Formula	Theory	Shortest bond from adsorbate C to surface Mo [Å]	C-C bond length within the adsorbate [Å]
C2(ads) on Mo(111)	rev-vdW-DF2	2.21	1.41